With HSE, we obtain for the (110) surface plane of MgTiAu4 in P4/mmm (4.8 Å thick) a computed bandgap of 0.00 eV.

With r²SCAN+rVV10, we obtain for Ti2CrIr in Fm-3m an electronic density of states near the Fermi level (within about 0.2 eV) of 0.653 states/eV per atom, a Fermi-surface average of vF of 3.592 10⁵ m/s, a DOS spin polarization near EF of -77.73 % and a highest spin moment of any atom of 1.740 μB.

With HSE, we obtain for Rh substituting for Cd in Cu2CdSiS4 in Pmn21 (1 in 4) a computed HOMO-LUMO energy gap ΔEHL of 0.927 eV, a net spin magnetisation per cell of 1 μB and a highest spin moment of any atom of 0.704 μB.

Calculations on a neutral Nb_Sc center in ScNbPd6 in P4/mmm (supercell size: 32 atoms) with GGA-PBEsol yield an electronic density of states near the Fermi level (within about 0.4 eV) of 0.747 states/eV per atom.